Computed values

compound	space group	case	expt.	method	static ε$_{r}$
Al$_{2}$GaAs$_{3}$	#146	at the lattice parameters of Al$_{2}$GaP$_{3}$	-	r2SCAN meta-GGA	10.2
LiHfPdIn	#216	-	-	GGA-PBEsol	27.2
antiferroelectric KCN	-	-	KCN (cubic, Fm-3m): static permittivity 6.2 (at 2 MHz)	r2SCAN+D3(BJ)-ATM	4.3
Cs2Al2N2S	C2/m	-	-	GGA-PBEsol	12.2
Ruddlesden-Popper Ba2ZrO4	I4/mmm	at 12 GPa	-	r2SCAN+D3(BJ)	24.2
LiZrIrSn	#216	-	-	AM05	27.4
K$_{2}$SrGeCl$_{6}$	#146	-	-	GGA-PBEsol	10.8
β-Ga$_{2}$O$_{3}$	-	-	static permittivity 10 (β, monoclinic)	r2SCAN meta-GGA	10.9
RbYRuH6	F-43m	-	-	GGA-PBEsol	36.4
CaAl$_{2}$Se$_{4}$	#97	-	-	r2SCAN+D3(BJ)-ATM	12.8
ordered Rb$_{0.5}$Li$_{0.5}$Br	#71	P = 6 GPa	-	r2SCAN meta-GGA	4.8
Na$_{2}$Au$_{2}$Ba$_{2}$TeSe$_{3}$	#1	-	-	r2SCAN meta-GGA	10.7
Ca2SiSe2S2	Cc	-	-	GGA-PBEsol	12.5
ordered Ga$_{0.5}$Al$_{0.5}$N	#123	-3% axial strain in the [100] direction	-	GGA-PBEsol	32.4
Rb2KTeH	P4/mmm	+1% uniaxial strain along [100]	-	r2SCAN meta-GGA	11.9
NaBaAgSnS$_{4}$	#82	-	-	r2SCAN meta-GGA	11.0
K$_{2}$SnSe$_{3}$	#2	(001) biaxial strain, ε$_{∥}$ = -1.5%, ε$_{⊥}$ = 0	-	r2SCAN meta-GGA	7.7
Na$_{2}$HgCl$_{4}$	#65	-	-	GGA-PBEsol	6.8
K$_{2}$Cd$_{2}$STe$_{2}$	#12	-	-	r2SCAN meta-GGA	11.4
Bi$_{2}$InO$_{4}$F	#12	-	-	r2SCAN meta-GGA	37.0
Ba2ScAuO4	P4/mmm	-	-	r2SCAN+D3(BJ)-ATM	18.3
Li$_{2}$MgGeSe$_{2}$S$_{2}$	#5	-	-	GGA-PBEsol	7.6
InGaSTe$_{2}$	#9	-	-	r2SCAN meta-GGA	11.4
Ca$_{4}$N$_{2}$ClI	#166	-	-	r2SCAN+D4	12.8